Computed values

nitrided SiO2 on Si(001), Si atom (bonded to 1 Cl at 2.06 Å and 3 Si at 2.34 to 2.39 Å; bonded to the added Cl; 1.4 Å into the Si from the interface) at a Si dangling bond (backed by three Si) with added Cl (charge 0; 0.4 Å into the Si from the interface) in a stack | HSE06 ΔSCF (remark: atoms' shifts narrowly missed their lab check; one small model of the interface; the frozen core made Si's shifts 12% too large in test molecules) | silicon 2p core-electron binding energy relative to its average inside the Si with the defect absent 0.87 eV
hafnium silicate [I4_1/amd, no. 141], V_Si–P_Si center, charge -3, atom: Si with 6 O at 1.79 to 1.81 Å, part of the defect | r2SCAN ΔSCF (remark: such values missed their lab check; the frozen core may make Si's shifts 10 to 20% too large) | Si 2p core-level binding energy shift from the defect-free crystal -0.86 eV | initial-state contribution to the Si 2p core-level shift relative to the perfect crystal -0.49 eV | screening contribution to the Si 2p binding-energy shift with respect to the pristine crystal -0.37 eV
β-Si3N4 [P63/m], Si on N's site next to Si on N's site, charge -2, on the N site with 3 Si at 1.73 to 1.74 Å, atom: Si with 3 Si at 2.15 to 2.20 Å, part of the defect | PBEsol ΔSCF on r2SCAN geometries (remark: such values missed their lab check; the frozen core may make Si's shifts 10 to 20% too large) | Si 2p core-level binding energy shift from the defect-free crystal -5.22 eV
c-silicon, Zn_Si–Te_Si center, charge 0, atom: Si with 3 Si at 2.34 to 2.36 Å and 1 Te at 2.59 Å, 2.6 Å from the defect | PBEsol ΔSCF on r2SCAN geometries (remark: such values missed their lab check; one k-point can split like atoms by about 0.3 eV; the frozen core may make Si's shifts 10 to 20% too large) | Si 2p core-level binding energy shift from the defect-free crystal 0.55 eV